{"compound": "Mo Σ3(111) with S_i at each of GB sites 1 and 3", "method": "PET-MAD (a learned potential, grain ang: 16, relaxed ang: 11)", "per-defect segregation energy [eV]": -1.95, "grain boundary excess volume [angstrom]": 1.77}
{"compound": "sample 10 of the contact of amorphous Ti0.50Si0.50 on silicon with Si replaced by B at plane 2, site 2 (4 Si neighbours)", "method": "DFT (r2SCAN)", "dopant-induced volume change ΔV [Å^3]": -11.5, "energy remaining after the dopant is removed [eV]": 0.00046, "residual volume change after dopant removal (absolute value) [Å^3]": 0.063}